Zn₈SnGe₃O₁₆ (space group Cm); DFT (r2SCAN) (remark: doubtful); harmonic mean of the directional hole effective masses: 1.234 m_0
barium beryllium tin oxide (BaBeSnO₄) (space group Cm); HLE17; harmonic mean of the directional hole effective masses: 3.101 m_0
BeNaAgSiSe₄ (space group I4̄); DFT (r2SCAN); harmonic mean of the directional hole effective masses: 1.257 m_0; highest zone-center phonon frequency of the computed cell: 487.9 1/cm
ordered Ga₀.₅Al₀.₅Sb (space group P2₁/m); TASK; harmonic mean of the directional hole effective masses: 0.194 m_0
Li₂SnSSe₂ (space group Imm2); TPSS; harmonic mean of the directional hole effective masses: 0.929 m_0
potassium copper fluoride (KCuF₂) (space group R3̄m); DFT (PBEsol) (remark: doubtful); harmonic mean of the directional hole effective masses: 5.476 m_0
MgPb2ZnSe4 (space group P-42m); DFT-LDA; harmonic mean of the directional hole effective masses: 0.462 m_0
Hf2Cl4IBr3 (space group P1); rVV10 (remark: doubtful); harmonic mean of the directional hole effective masses: 2.051 m_0
MgHgO2 (space group R-3m); DFT (r2SCAN); harmonic mean of the directional hole effective masses: 1.337 m_0
ZnGa2SeS3 (space group Cm); r2SCAN+D4 (remark: doubtful); harmonic mean of the directional hole effective masses: 0.448 m_0
lanthanum lutetium oxide (La₅Lu₃O₁₂) (space group Pm); DFT (PBEsol); harmonic mean of the directional hole effective masses: 2.572 m_0; highest zone-center phonon frequency of the computed cell: 566.3 1/cm
magnesium zirconium titanium nitride (Mg₃ZrTi₂N₆) (space group C2/m); DFT (r2SCAN); harmonic mean of the directional hole effective masses: 0.447 m_0; highest zone-center phonon frequency of the computed cell: 698.0 1/cm; alloy formation enthalpy from the R3̄m parent compounds MgTiN₂ and MgZrN₂: 23.53 meV atom⁻¹
SnPbSi2O8 (space group Cmm2); DFT-LDA; harmonic mean of the directional hole effective masses: 1.607 m_0
BiSnSbTe₄ (space group R3m); r2SCAN+rVV10; harmonic mean of the directional hole effective masses: 0.119 m_0
Cd5S3Te2 (space group I-4m2); DFT (PBEsol); harmonic mean of the directional hole effective masses: 0.176 m_0; arithmetic mean of the Voigt and Reuss shear moduli: 15.58 GPa; E_VRH: 42.50 GPa; elastic stiffness constant C11: 80.95 GPa; elastic stiffness constant C12: 33.12 GPa
KYSeS (space group C2/m); DFT (r2SCAN); harmonic mean of the directional hole effective masses: 0.537 m_0; highest zone-center phonon frequency of the computed cell: 255.4 1/cm; alloy formation enthalpy from the P3̄m1 parent compounds KYS₂ and KYSe₂: 6.331 meV atom⁻¹
ScAgSe2 (space group P3m1); DFT (PBEsol); harmonic mean of the directional hole effective masses: 0.306 m_0; arithmetic mean of the Voigt and Reuss shear moduli: 16.96 GPa; E_VRH: 46.98 GPa; elastic stiffness constant C11: 93.35 GPa; elastic stiffness constant C12: 46.98 GPa
strontium mercury arsenide (Sr₂HgAs₂) (space group Cmc2₁); DFT (r2SCAN); harmonic mean of the directional hole effective masses: 0.209 m_0; highest zone-center phonon frequency of the computed cell: 171.1 1/cm
potassium bismuth selenide (KBiSe₂) (space group R3m); DFT (PBEsol); harmonic mean of the directional hole effective masses: 1.214 m_0; arithmetic mean of the Voigt and Reuss shear moduli: 18.74 GPa; E_VRH: 47.67 GPa; elastic stiffness constant C11: 61.74 GPa; elastic stiffness constant C12: 23.70 GPa
Bi₂In₂S₅O (space group P1); r2SCAN+D3(BJ); harmonic mean of the directional hole effective masses: 0.742 m_0
indium scandium molybdenum oxide (InScMo₂O₈) (space group P3̄m1); DFT (r2SCAN); harmonic mean of the directional hole effective masses: 1.624 m_0
strontium bismuth iodide (Sr₂BiI) (space group R3̄m); DFT (r2SCAN); harmonic mean of the directional hole effective masses: 0.456 m_0; arithmetic mean of the Voigt and Reuss shear moduli: 13.60 GPa; E_VRH: 33.96 GPa; elastic stiffness constant C11: 45.46 GPa; elastic stiffness constant C12: 14.55 GPa
La₂Al₂O₂Se₃S (space group Pmc2₁); r2SCAN+D3(BJ); harmonic mean of the directional hole effective masses: 0.525 m_0
lanthanum gallium selenide (LaGaSe₂) (space group R3̄m); WC; harmonic mean of the directional hole effective masses: 0.295 m_0; arithmetic mean of the Voigt and Reuss shear moduli: 21.99 GPa; E_VRH: 55.89 GPa; elastic stiffness constant C11: 71.44 GPa; elastic stiffness constant C12: 22.61 GPa